First-principles data

Compound, System, Theory, Remark, Result
a-Ga-Zn-O (cation ratio Ga:Zn = 5:1), "O atom (bonded to 2 Ga and 1 Zn; 3.59 Å from the defect) at interstitial H (charge +1; as a hydroxyl; nearest metals Ga at 2.5 Å, Ga at 2.5 Å, Ga at 2.8 Å, Zn at 3.1 Å and Zn at 3.3 Å)", r²SCAN, such values missed their lab check; a learned potential made the glass, ¹⁷O C_Q 5.70 MHz; EFG asymmetry parameter η 0.40
amorphous Ga-Zn oxide (Ga:Zn = 1:5), "O atom (bonded to 1 Ga and 2 Zn at 1.81 to 1.95 Å), defect-free, quenched sample 3", r²SCAN, such values missed their lab check; a learned potential made the glass, ¹⁷O C_Q -4.61 MHz; EFG asymmetry parameter η 0.59
amorphous In-Ga-Zn oxide (In:Ga:Zn = 1:1:4), "O atom (bonded to 1 In, 1 Ga and 1 Zn; 2.71 Å from the defect) at interstitial H (charge +1; as a hydroxyl; nearest metals Zn at 2.4 Å, In at 2.5 Å, Zn at 2.5 Å, In at 2.6 Å and Zn at 2.7 Å)", LAK on r2SCAN geometries, "such values missed their lab check; a learned potential made the glass; includes a lasting rearrangement of the glass; the sign means little, as η is near 1", ¹⁷O C_Q -2.77 MHz
a-In-Ga-O (cation ratio In:Ga = 1:1), "O atom (bonded to 1 In and 2 Ga; to 2 In and 1 Ga without the defect; 1.44 Å from the defect) at an O vacancy (charge +2; the missing O was bonded to 1 In and 2 Ga; nearest metals Ga at 1.9 Å, Ga at 2.1 Å, In at 2.4 Å, In at 3.4 Å and In at 3.6 Å)", HSE06 on r2SCAN geometries, such values missed their lab check; a learned potential made the glass, ¹⁷O C_Q 5.62 MHz
amorphous In-Ga oxide (In:Ga = 1:5), "O atom (bonded to 1 In and 2 Ga; 3.23 Å from the defect) at interstitial H (charge -1; as a hydroxyl; nearest metals Ga at 2.6 Å, Ga at 2.6 Å, Ga at 2.8 Å, Ga at 2.8 Å and In at 3.0 Å)", HSE06 on r2SCAN geometries, "such values missed their lab check; a learned potential made the glass; the structure isn't a minimum in HSE06; metals trap two of the electrons, and in HSE06 such forms are almost never as stable as charge +1; includes a lasting rearrangement of the glass", ¹⁷O C_Q 2.18 MHz
am-Ga2O3, "O atom (bonded to 3 Ga; 3.61 Å from the defect) at interstitial H (charge -1; as a hydroxyl; nearest metals Ga at 2.4 Å, Ga at 2.5 Å, Ga at 2.7 Å, Ga at 3.3 Å and Ga at 3.3 Å)", r²SCAN, such values missed their lab check; a learned potential made the glass; metals trap two of the electrons; includes a lasting rearrangement of the glass, ¹⁷O C_Q 5.37 MHz; EFG asymmetry parameter η 0.38
a-In-Zn-O (cation ratio In:Zn = 1:2), "O atom (bonded to 3 In and 1 Zn; 3.10 Å from the defect) at an O vacancy holding one H (charge -1; as H on metal; the missing O was bonded to 4 Zn; nearest metals Zn at 1.8 Å, Zn at 1.8 Å, Zn at 2.0 Å, Zn at 2.1 Å and Zn at 2.9 Å)", r²SCAN, "such values missed their lab check; a learned potential made the glass; it may ionize in a larger cell; metals trap two of the electrons, and in HSE06 such forms are almost never as stable as charge +1", ¹⁷O C_Q 1.65 MHz; EFG asymmetry parameter η 0.73
a-In-Ga-O (cation ratio In:Ga = 3:1), "O atom (bonded to 3 In and 1 Ga; 2.72 Å from the defect) at an O vacancy holding one H (charge +1; as H on metal; the missing O was bonded to 3 In and 1 Ga; nearest metals Ga at 1.8 Å, In at 2.2 Å, In at 2.3 Å, In at 2.8 Å and Ga at 3.4 Å)", r²SCAN, such values missed their lab check; a learned potential made the glass, ¹⁷O C_Q 2.31 MHz; EFG asymmetry parameter η 0.66